DFT results

Na₂TlNbO₄ (I4̄2m); DD-r2SCANH; calculated electronic band gap: 5.61 eV